CsK2Bi in Fm-3m by DFT (r2SCAN) (remark: without LO-TO splitting) => top zone-centre optical mode 104 cm⁻¹
Fe7Al2 in P-3m1, #164, at a pressure of 3 GPa by CHGNet 0.3.0 (machine-learned potential) (remark: without LO-TO splitting) => top zone-centre optical mode 301 cm⁻¹
NiAgCu2 in I-4m2, #119 by DFT (r2SCAN) (remark: without LO-TO splitting) => top zone-centre optical mode 242 cm⁻¹
InGa5Te3Se3 in Cm, #8, +2% [010] uniaxial strain, lateral dimensions fixed by PET-OMAD-S+D3(BJ) (machine-learned potential) (remark: without LO-TO splitting) => top zone-centre optical mode 285 cm⁻¹
LaYRu2Co2B4 in C222, #21, uniaxial strain ε = +1.5% along [100] by DFT-PBEsol (remark: without LO-TO splitting) => top zone-centre optical mode 717 cm⁻¹
Mg2CuAlSe4 in I-42m by PET-OMAD-S (machine-learned potential) (remark: without LO-TO splitting) => top zone-centre optical mode 341 cm⁻¹
Al5PAs4 in I-4m2, #119 by PET-OMAD-S+D3(BJ) (machine-learned potential) (remark: without LO-TO splitting) => top zone-centre optical mode 442 cm⁻¹
CuAlGe2O6 in R3, #146, at a pressure of 8 GPa by DFT (r2SCAN) (remark: without LO-TO splitting) => top zone-centre optical mode 765 cm⁻¹